First-principles data

- tetragonal GaGeLiO4 in P4_122, tetragonal: r2SCAN+rVV10 formation energy -2.11 eV per atom
- Pt6Pb2P in I4/mmm: PBE formation energy -0.23 eV per atom
- B2O3-II: r2SCAN formation energy -2.53 eV per atom; vs observed: B2O3 (phase not stated): formation enthalpy = -1273.5 kJ/mol (298.15 K, crystalline)
- orthorhombic ErGeRh in Pnma, orthorhombic: r2SCAN formation energy -1.08 eV per atom
- γ-Bi2Pt: r2SCAN+rVV10 formation energy -0.22 eV per atom
- cubic LiPt2 in Fd-3m, cubic: PBE formation energy -0.43 eV per atom
- tetragonal PtReRh2 in P4/mmm, tetragonal: r2SCAN formation energy -0.16 eV per atom
- tetragonal Be4N4Sr3Te in P4/nbm, tetragonal: r2SCAN formation energy -1.33 eV per atom
- hexagonal CuDySi in P6_3/mmc, hexagonal: r2SCAN formation energy -0.74 eV per atom
- LaNi in Cmcm: r2SCAN+rVV10 formation energy -0.25 eV per atom; vs observed: formation enthalpy = -49.6 kJ/mol, or -0.257 eV/atom (298 K, high temperature calorimetry)
- 1T-NiTe2 in P-3m1: PBE formation energy -0.22 eV per atom; vs observed: formation enthalpy = -21 kcal/mol (298 K)
- LaNi4B in P6/mmm: r2SCAN formation energy -0.38 eV per atom
- cubic LiMgPtSn in F-43m, cubic: r2SCAN formation energy -0.71 eV per atom
- Sr2O(O2) in P4/mmm: r2SCAN+rVV10 formation energy -2.44 eV per atom
- Np2NiB2N2 in P-4m2: r2SCAN formation energy -0.89 eV per atom
- NdIr2P2 in P4/nmm: r2SCAN formation energy -1.12 eV per atom